optB88-vdW gives In5Zn (R32, rhombohedral) (+1% (0001) biaxial strain) a volume of 26.9 Å³ per atom.

PET-OMat-S (machine-learned potential) gives an isolated sheet of InSbTe3 (biaxially strained in plane by +1.5%) an energy relative to the unstrained cell of 3.244 meV/atom and a mean in-plane stress, positive in tension of 1.042 N/m.

GFN1-xTB (tight binding) predicts that ordered CGe0.5Si0.5 (C2/m, monoclinic) has a volume of 12.5 Å³ per atom.

LDA+SOC predicts that NaSn (P4/mmm, tetragonal) has a density of states within about 0.2 eV of the Fermi level of 0.448 states/eV per atom and a mean Fermi velocity of 9.585 10⁵ m/s.

rVV10 gives MgSe3Si (Cm, monoclinic) (at a pressure of 1.5 GPa) (remark: doubtful) an electron effective mass of 0.91 electron masses.

GGA-PBEsol gives BO4P (P21, monoclinic) (at a pressure of 15 GPa) an enthalpy relative to the P3121 structure of 71.50 meV/atom.

MACE-MPA-0 (machine-learned potential) gives CoMnPd2 (Pmmm, orthorhombic) (uniaxially strained by +1% along [001]) a volume of 14.3 Å³ per atom.

r²SCAN+SOC gives C2SiTa3 (P63/mmc, hexagonal) (-1% (0001) biaxial strain) a computed band gap of 0.00 eV.

GGA-PBEsol predicts that K2O6BrCl (R3m) (+3.6% uniaxial strain along [1-100]) has a volume of 17.0 Å³ per atom.

rev-vdW-DF2 predicts that N2SiZn (P-6m2, hexagonal) (at a pressure of 2 GPa) has a density of states within about 0.2 eV of the Fermi level of 0.381 states/eV per atom and a mean Fermi velocity of 3.485 10⁵ m/s.

PBE+U gives CoMnO7P2 (C2, monoclinic) a volume of 11.5 Å³ per atom.

DFT-LDA predicts that Co3FeNi3Pd (P-4m2, tetragonal) (uniaxially strained by +2.4% along [001]) has a magnetic moment of 1.20 μB per atom.

GGA-PBE predicts that ordered Sn0.125Ge0.125Si0.75 (P-42m, tetragonal) (at a pressure of 1 GPa) has a change in volume of -1.282 %.

r2SCAN meta-GGA gives Cd2SbVAs4 (Pmm2) a lowest optical phonon at the zone centre (negative if imaginary) of 41.25 cm⁻¹.

GGA-PBE predicts that Ag3K2Na3Se4 (Cm, monoclinic) (-1% (001) biaxial strain) has a lattice constant a of 17.45 Å, a lattice constant b of 4.593 Å, a lattice constant c of 9.848 Å, a density of 3.804 g/cm³, a mean distance to the nearest neighbour of 2.765 Å and a shortest distance from Se to its first shell of neighbours of 2.487 Å.

Measurements on O5Ta2 (phase not stated) find a static permittivity of 26. r2SCAN meta-GGA gives O5Ta2 (Cmmm, orthorhombic) a static dielectric constant of 271.7.

PET-OMat-S (machine-learned potential) predicts that B2FePt (Imma, orthorhombic) has a lowest optical phonon at the zone centre (negative if imaginary) of 23.72 cm⁻¹.

GGA-PBEsol gives Ga4InN6Y (Cm, monoclinic) (remark: doubtful) a hole mass (harmonic mean over directions) of 0.463 m_e.

GGA-PBEsol predicts that ordered Sn0.1Si0.4Ge0.5 (R3m, rhombohedral) (uniaxially strained by -0.8% along [0001]) has a computed band gap of 0.00 eV.

GGA-PBEsol predicts that CoGe2Mo (P21, monoclinic) has a density of states within about 0.2 eV of the Fermi level of 0.851 states/eV per atom.

SevenNet-0 (machine-learned potential) predicts that F2S2SrZr (P4mm, tetragonal) has a volume of 16.7 Å³ per atom.

PBE+D3(BJ) gives AlAs4B3 (C2/m, monoclinic) a volume of 15.7 Å³ per atom.

GGA-PBE gives LaLuO8Ta2 (P2, monoclinic) an electron effective mass of 1.84 electron masses.

GGA-PBEsol gives Sc3InN4 (R-3m) a density of 5.499 g/cm³, a mean distance to the nearest neighbour of 2.248 Å, a lattice constant a of 3.207 Å, a lattice constant c of 62.19 Å and a mean distance from the In site to its 6 nearest neighbours of 2.305 Å.